Computed values

compound & space group & case & method & result \\
\hline
trigonal BaSb₂O₆ & P3̄1m & temperature: 300 & PBEsol & κ_L along the c axis at 300 K from the phonon BTE with PBEsol 3.56 W/m·K \\
tetragonal ZnSiN₂(100) surface & I4̄2d & - & r2SCAN & γ_surf 2.76 J m-2 \\
tetragonal CdSiBi₂ & I4̄2d & - & r2SCAN+rVV10 & magnetization M 0.00 μB/atom \\
rhombohedral Zr₂ZnAl₃ & R3̄m & - & r2SCAN+rVV10 & crystal density 5.30 g/cc; ΔE vs. competing phases -20 meV/atom; crystal binding energy relative to isolated atoms 4.73 eV per atom; total DOS at the Fermi energy 0.42 per eV per atom \\
tetragonal Ti₂Al₃ & P4/m & - & r2SCAN with the coupling to phonons & Sommerfeld coefficient γ (r2SCAN, SOC-corrected where applicable) 9.21 mJ/(mol K²) \\
Ge2Te3 & C2/m & - & r2SCAN+U+rVV10 & crystal density 4.97 g/cc; ΔE vs. competing phases 54 meV/atom \\
tetragonal Ta₂Ge & I4/mcm & - & r2SCAN+rVV10 & second-highest principal plasma energy divided by the highest 0.76; α_sol (flat surface) 45 %; light transmittance τ_v of a layer of thickness 10 nm under daylight illumination 20 %; plasmonic figure of merit −ε′/ε″ at 1550 nm 0.23; optical reflectivity at a wavelength of 1550 nm 70 %; reflectance contrast between polarisations at 1550 nm 10 points \\
orthorhombic Sr₂Mn₂O₅ & Pbam & - & r2SCAN & calculated electronic band gap 1.63 eV \\
orthorhombic Cs₂Au₄Cd₅ & Fmmm & - & r2SCAN & volume 29.4 Å³ per atom \\
orthorhombic Cs₃Na₂I₅ & Immm & - & r2SCAN+rVV10 & volume 43.5 Å³ per atom \\
cubic ScTiRu₂ & Fm3̄m & - & r2SCAN & spectral bandwidth of optical hyperbolicity 0.00 eV; metric chroma (C*) 2; CIELAB L* 78; a* (CIE 1976 L*a*b*) 2; b* (yellowness/blueness) 0.0; lowest plasma energy E_p over electric-field directions 6.22 eV \\
CuHg2AlSe4 & I-42m & - & HSE06 with spin-orbit coupling & offset of the lowest direct bandgap above the fundamental bandgap (HSE06 hybrid functional with spin–orbit interaction) 0.00 eV; spin–orbit lowering of the HSE06 gap E_g 0.09 eV \\